Simulation summary

1. Mn2CrSe6 (C2/m): r2SCAN+rVV10 theoretical energy gap 0.00 eV
2. B2 PbSe: r2SCAN+rVV10 theoretical energy gap 0.00 eV; vs measured: PbSe (phase not stated): band gap 0.26 eV (direct, at L point)
3. Hg2CdTe3 (Cc): r2SCAN+rVV10 theoretical energy gap 0.06 eV
4. NaCl-type YbSe: r2SCAN+rVV10 theoretical energy gap 0.00 eV; vs measured: optical gap 1.5 eV (optical absorption)
5. MgNiO2 (R-3m, #166): r2SCAN+U theoretical energy gap 3.92 eV
6. SrGe6N8 (Imm2, #44): r2SCAN meta-GGA theoretical energy gap 3.42 eV
7. Ag2MgMnO4 (P2/m, #10): r2SCAN+U theoretical energy gap 0.84 eV
8. Cs4Bi2MnCl12 (R-3m): r2SCAN+U+rVV10 theoretical energy gap 3.35 eV
9. CaZn3(CO3)4 (R32, #155): r2SCAN meta-GGA theoretical energy gap 4.61 eV
10. SrCa(CO3)2 (Pmc21): r2SCAN meta-GGA theoretical energy gap 5.50 eV
11. PbCuAsO4 (P-1, #2): r2SCAN meta-GGA theoretical energy gap 2.22 eV
12. Ba4CaMn2MoO12 (R3m, #160): r2SCAN+U theoretical energy gap 2.37 eV
13. Ca2MgFeSi4O12 (C2, #5): r2SCAN+U theoretical energy gap 3.37 eV
14. SiAs4Se8 (F-43m, #216): r2SCAN+rVV10 theoretical energy gap 0.70 eV
15. KZn(BH4)3 (R3, #146): r2SCAN meta-GGA theoretical energy gap 6.55 eV
16. TlBiSe2 (R-3m, #166): r2SCAN+rVV10 theoretical energy gap 0.34 eV
17. CsMgI3 (P6_3/mmc, #194): r2SCAN+rVV10 theoretical energy gap 3.63 eV; vs measured: band gap 4.8 eV (CsNiCl3 type, approximate value)
18. Sr6Ta2O11 (P1, #1): r2SCAN meta-GGA theoretical energy gap 4.28 eV
19. Sn(BF4)2 (C2/m, #12): r2SCAN+rVV10 theoretical energy gap 5.33 eV
20. BaCdP2O7 (P-1, #2): r2SCAN meta-GGA theoretical energy gap 4.53 eV
21. TlPt2Se3 (P-3m1, #164): r2SCAN meta-GGA theoretical energy gap 0.70 eV
22. Ba2La2Se5 (Cmce, #64): r2SCAN+rVV10 theoretical energy gap 1.73 eV
23. Mg2FeRuO6 (R3, #146): r2SCAN+U theoretical energy gap 1.22 eV
24. CoSnS (Pmn2_1, #31): r2SCAN meta-GGA theoretical energy gap 0.00 eV